Calculated properties

formula, space group, system, functional, remark, "relaxation volume (charge +2, Fermi level at the valence band top) [Å³]", "relaxation volume (charge +2, Fermi level at the conduction band bottom) [Å³]"
α-quartz SiO2, P3221, "C_Si–Na_i center, ground-state configuration in each charge state", DD-r2SCAN, the pair may not be bound; not checked against measurements, -3.8, 37.5